Task: estimate the PET-OMat-S (machine-learned potential) result for Al3 Sr2 Zn1 (Cm) (remark: without LO-TO splitting).
Answer: top zone-centre optical mode 284 1/cm

Q: What does PBEsol give for Fe1 Ga2 Ni5 (I4/mmm) (remark: without LO-TO splitting)?
A: The top zone-centre optical mode is 272 1/cm.